DFT results

Zr2NiAu [P4mm, no. 99] by WC (remark: doubtful: it includes the strain energy of another functional's geometry) → heat of formation -0.39 eV per atom
In2GaSb3 [P3m1, no. 156] by PET-MAD-S 1.6+D3(BJ) (machine-learned potential) → heat of formation -0.19 eV per atom
NaInZrSe3 [P2_1/m, no. 11] by r2SCAN+rVV10 → heat of formation -1.23 eV per atom
CrZrAs2 [P-3m1, no. 164] by r2SCAN → heat of formation -0.86 eV per atom